{"compound": "a 5-atom W cluster on bare ZrN(100)", "system": "unreacted with the surface", "method": "RPBE", "remark": "the same calculation in r2SCAN+rVV10 missed its lab check; the program warned about an electronic state", "energy of the heaped or upright form less the flat-lying form [eV]": -1.25}
{"compound": "polar orthorhombic (Pca21) Hf0.5Zr0.5O2 with Ge on 9.38% of the cation sites", "system": "stress-free, one quasi-random Zr15Hf14Ge3O64 cell, single domain, axis 1 the long one and 3 along the polarization as counted from fluorite", "method": "r²SCAN", "remark": "not checked against measurements", "elastic constant C44 [GPa]": 76, "elastic constant C55 [GPa]": 33, "elastic constant C66 [GPa]": 91}
{"compound": "slab model of the monoclinic ZrO2 (-111) surface (P21/c, free-standing, 8 cation layers)", "system": "O → 2 F substitution, 4 per 44 Å² on each side", "method": "one-shot HSE06 on r2SCAN+rVV10 orbitals and geometries", "remark": "this method missed its lab check; the k-mesh can miss a band edge", "ionization energy from the bulk VBM averaged over both surfaces [eV]": 10.26}
{"compound": "silicon-I", "system": "Sc_i, global-minimum configuration found for each charge state", "method": "DD-r2SCAN", "Ω_rel for q = +3 with EF at the valence-band maximum [Å3]": 18.0, "relaxation volume (charge state +3, electron reservoir at the CBM) [Å3]": 9.9, "sensitivity of the defect formation energy to biaxial tensile strain in the (001) plane, charge state +3, electron chemical potential at the VBM [meV/%]": -141, "slope of defect formation energy vs. tensile strain, uniaxial stress along [110], charge +3, Fermi level at the valence band edge [meV/%]": -66}
{"compound": "O vacancy near the interface of nitrided SiO2 on Si(001)", "system": "0.2 Å into the amorphous SiO2 from interface 1, total charge 0, reaction: Si-Si + H2 → Si-H + H-Si", "method": "HISS", "remark": "one path at one site in one model; an end point may not be fully relaxed; more than one step, with one saddle converged; not checked against measurements", "saddle-point energy relative to the neutral site and H2 at infinite separation [eV]": 2.30}
{"compound": "W monomer on monolayer MoSe2", "method": "GGA-PBEsol", "remark": "the same calculation in r2SCAN+rVV10 missed its lab check on metal adatoms; the adatom is metastable, as it's lower once it enters or rearranges the surface", "ΔE_ads from the free atom (negative = exothermic) [eV]": -1.944}
{"compound": "amorphous silicon oxycarbide with 9% C and no H (modelled as Si42C10O64)", "system": "reaction Si-C + H2O → Si-OH + H-C of one molecule with one Si-C bond, at one 1.98 Å bond picked for a low product, with the attacked Si bonded to 3 O and 1 C, and the leaving C to 4 Si at angles of 108°, 108° and 120° to the bond", "method": "PBE0-D3(BJ) on r2SCAN+rVV10 geometries", "remark": "the glass is a bond-switching model", "computed Eg(Γ) before the molecule arrives [eV]": 6.71, "computed supercell band gap at Γ with the unreacted molecule nearby [eV]": 6.83, "computed cell bandgap at the Γ point after the reaction [eV]": 6.93}
{"compound": "gas-phase dissociation ZnMe(NCO) → ZnMe + NCO", "method": "r2SCAN-D4//ωB97X-D3(BJ)", "remark": "not checked against measurements", "bond dissociation energy D_0 [eV]": 4.47}
{"compound": "wurtzite aluminum nitride", "system": "C_N, net spin moment: 1 μB for charge 0, 0 μB for charge -1", "method": "HSE", "remark": "this level is far from its measurements; such values missed their lab check", "PL band width W(0 K) for electron capture by the 0 state [eV]": 0.59, "FWHM at 0 K of the luminescence from hole capture by a centre of charge -1 [eV]": 0.53}
{"compound": "the reaction C2H4* + O* → CH2CH* + OH* on Rh(211)", "method": "optB88-vdW//rev-vdW-DF2", "remark": "the same calculation in rev-vdW-DF2 missed its lab check", "barrier height from the separately adsorbed reactants [eV]": 1.29}
{"compound": "cleavage of the Ge-H bond in GeH3-H by aqueous F⁻", "system": "direct reaction in 1 M etchant without forming an adduct, 3 extra explicit solvent waters", "method": "ωB97M-V/SMD//B3LYP-D4", "remark": "this method missed its lab check", "relative electronic energy of the pre-reactive complex (separated reactants set to zero) [kJ mol⁻¹]": -15.9, "electronic energy of the transition state relative to the separated reactants (Ge-F forms, Ge-H breaks and H transfer) [kJ/mol]": 128.9, "electronic energy change from the isolated reactants to the product complex [kJ mol⁻¹]": 13.9}
{"compound": "free-standing Hf0.5Zr0.5O2 slab (parent phase: tetragonal P42/nmc, orientation: (001), cation layers: 6)", "system": "indexed on a 3.6 × 3.6 × 5.2 Å cell, Hf and Zr in alternate planes, at +1.5% biaxial strain, bare, held to its symmetry", "method": "r2SCAN+rVV10", "remark": "not checked against measurements; keeps its phase only while its symmetry is held; the k-mesh can miss a band edge", "EA (bulk band edge, mean of both faces) [eV]": 3.51}
{"compound": "hydroxylated alpha-Al2O3 (0001) surface with 15.3 bridging OH groups per square nanometre", "system": "reaction O-AlCl2* + H2O → O-AlCl(OH)* + HCl (co-reactant's ligand exchange; following O-H* + AlCl3 → O-AlCl2* + HCl; the grafted Al is bonded to one O and two OH of the surface), 1.37 nm² surface cell", "method": "r2SCAN+rVV10", "remark": "this method missed its lab check on barriers; a lower path may exist; the products lie above the transition state; the saddle covers only part of the step", "forward reaction barrier from the adsorbed state [eV]": 0.35, "transition state energy with respect to the isolated reactants [eV]": -0.43, "overall barrier height, largest energy difference between any state and a later, higher one, counting desorption [eV]": 1.00}
{"compound": "Ti-N bond breaking by aqueous H3PO4 etchant on surface-oxidized Ti nitride (surface cluster model Ti(OH)3-NH2)", "system": "microsolvated by 3 extra waters, 1 mol/L etchant, metal binds the entering ligand first", "method": "ωB97M-V/SMD//B3LYP-D4", "remark": "this method missed its lab check; the metal has fewer neighbors than in many solids, so may react far more easily than its film; the metal may hold too few waters; ωB97M-V's barriers on metals are below measured ones", "gas-phase electronic contribution to the activation free energy at 25 °C [kJ mol⁻¹]": 54.0, "solvation part of ΔG_act (continuum model, T = 25 °C) [kJ mol⁻¹]": 2.8, "ZPE part of the Gibbs barrier (25 °C) [kJ mol⁻¹]": -11.6, "thermal enthalpy contribution to the Gibbs free energy of activation at 25 °C [kJ mol⁻¹]": 4.0, "entropic barrier −TΔS‡ at 25 °C [kJ mol⁻¹]": -10.4}
{"compound": "Ce-doped t-ZrO2 (P42/nmc, 12.5% Ce on cation sites)", "system": "epitaxially strained to the (111) plane of the polar phase at 0% biaxial strain, in its own lowest-energy orientation, single Zr28Ce4O64 SQS", "method": "LDA", "remark": "not checked against measurements", "smallest pseudocubic lattice constant [Å]": 5.076, "length of the middle pseudocubic axis [Å]": 5.084, "maximum pseudocubic lattice parameter [Å]": 5.161}
{"compound": "the reaction Ir(cyclo[CCHCHCHCH])(CO)2* → Ir(CO)2* + cyclo[CCHCHCHCH]* on Ir(211)", "method": "RPBE//rev-vdW-DF2", "remark": "this method puts whole depositions too far uphill", "reaction energy E_rxn, non-interacting separate adsorbates [eV]": 0.27}